Computed values

Calculations on YGeBi (Cmcm) with r²SCAN yield a density of states within about 0.2 eV of the Fermi energy of 0.323 states/eV per atom. With r2SCAN+rVV10, we obtain for TiZrSe3Te (P3m1) a density of states within about 0.2 eV of the Fermi energy of 0.304 states/eV per atom. With HSE, we obtain for fluorite-type PtGa2 (uniaxial [001] strain of +2%, laterally clamped) a density of states within about 0.2 eV of the Fermi energy of 0.324 states/eV per atom, an average electron speed at the Fermi level of 12.54 10⁵ m/s, an E_strain of 3.476 meV atom⁻¹ and a uniaxial stress (+ tensile, − compressive) of 2.956 GPa. Calculations on GaAlNP (P222_1) with r2SCAN+rVV10 (remark: doubtful: the average over energy may be far from the value at the Fermi level itself, and can even change the other way) yield a density of states within about 0.2 eV of the Fermi energy of 0.048 states/eV per atom. Calculations on TaRu5Si4 (P4/mmm) (+1.5% biaxial strain in the (110) plane, other dimensions held) with r²SCAN yield a density of states within about 0.2 eV of the Fermi energy of 0.364 states/eV per atom and an avg. in-plane stress (+ = tension) of 8.361 GPa. Calculations on HgPbSn2Te4 (P2/m) with HSE yield a density of states within about 0.2 eV of the Fermi energy of 0.204 states/eV per atom. Calculations on TaPd5 (Cmmm) (under biaxial strain of +1.6% in the (010) plane) with HSE yield a density of states within about 0.2 eV of the Fermi energy of 0.366 states/eV per atom, an E_strain of 5.832 meV atom⁻¹ and an avg. in-plane stress (+ = tension) of 3.639 GPa. Calculations on CaScCu2Si2 (P-3m1) (at the lattice parameters of CaScCu2Ga2) with HSE yield a density of states within about 0.2 eV of the Fermi energy of 0.255 states/eV per atom. With TM, we obtain for Ca2Cu3Sb (R-3m) a density of states within about 0.2 eV of the Fermi energy of 0.472 states/eV per atom. With HSEsol, we obtain for AgTaWMo (Pmmm) a density of states within about 0.2 eV of the Fermi energy of 0.549 states/eV per atom and an average electron speed at the Fermi level of 4.430 10⁵ m/s. Calculations on Ba2SrInO (P4/mmm) with MS-PBEl yield a density of states within about 0.2 eV of the Fermi energy of 0.747 states/eV per atom. With HSE12s, we obtain for V3C (Cmcm) a density of states within about 0.2 eV of the Fermi energy of 0.353 states/eV per atom. Calculations on GdFe2 (F-43m) with LDA (VWN) yield a density of states within about 0.2 eV of the Fermi energy of 1.051 states/eV per atom, a spin polarization near the Fermi level of -9.05 % and a largest on-site spin moment of 7.125 μB. Calculations on Pt3SeS3Te2 (P3m1) with optB88-vdW yield a density of states within about 0.2 eV of the Fermi energy of 0.364 states/eV per atom. With HSEsol, we obtain for K3NaN4Br2 (Cm) a density of states within about 0.2 eV of the Fermi energy of 0.299 states/eV per atom. Calculations on MnHfN2 (P3m1) with LDA yield a density of states within about 0.2 eV of the Fermi energy of 0.747 states/eV per atom and an average electron speed at the Fermi level of 2.371 10⁵ m/s. With HSE12s, we obtain for V5Si (Cmmm) a density of states within about 0.2 eV of the Fermi energy of 0.548 states/eV per atom. With GGA-PBEsol, we obtain for Hf2Al (P6_3/mmc) a density of states within about 0.2 eV of the Fermi energy of 0.826 states/eV per atom, a shear modulus (VRH average) of 64.09 GPa, a Hill-averaged Young's modulus of 163.0 GPa, an elastic stiffness constant C11 of 208.8 GPa, an elastic stiffness constant C12 of 105.3 GPa and an elastic stiffness constant C13 of 54.87 GPa. Calculations on NbCu2Al (P6_3/mmc) with HISS yield a density of states within about 0.2 eV of the Fermi energy of 0.206 states/eV per atom. With rVV10, we obtain for SbO2At (Cmcm) (under biaxial strain of +2% in the (001) plane) a density of states within about 0.2 eV of the Fermi energy of 0.560 states/eV per atom, an E_strain of 6.837 meV atom⁻¹ and an avg. in-plane stress (+ = tension) of 2.490 GPa. With MS-B86bl, we obtain for Hf2GaAl (Fm-3m) a density of states within about 0.2 eV of the Fermi energy of 1.022 states/eV per atom and an average electron speed at the Fermi level of 4.516 10⁵ m/s. Calculations on ordered YTe0.5Se0.5 (P4mm) (at the lattice parameters of In2TeSe) with OFR2 yield a density of states within about 0.2 eV of the Fermi energy of 0.563 states/eV per atom and an average electron speed at the Fermi level of 5.125 10⁵ m/s. Calculations on Ni4AuAl3 (P4/mmm) with HSE yield a density of states within about 0.2 eV of the Fermi energy of 0.348 states/eV per atom. With r2SCAN+D3(BJ)-ATM+SOC, we obtain for W4Mo3 (R3m) a density of states within about 0.2 eV of the Fermi energy of 0.451 states/eV per atom.